Computed values

Crystal, Symmetry, measured, Functional, Remark, Incompressibility [GPa]
Ir2RhAl4, R-3m, -, DFT-PBEsol, -, 189
Mn3Ga, Pmm2, -, DFT-PBEsol, doubtful, 145
Ca2CoNPt, "P4/mmm, tetragonal", -, PET-OMat-S (machine-learned potential), -, 89
FeSi2, "I4/mmm, tetragonal", FeSi2 (Cmce): bulk modulus = 243.5 GPa, DFT-r2SCAN, doubtful: the cell is unstable against strain in DFT, 155
MgSe3Sr2, "Immm, orthorhombic", -, PET-OMat-S (machine-learned potential), -, 44
Co2NiPd, "P3m1, trigonal", -, DFT-PBEsol, -, 222
Ti4VAl3, I4/mmm, -, DFT-PBEsol, -, 129
N4Sc2SnZn, "Pm, monoclinic", -, DFT-PBEsol, -, 138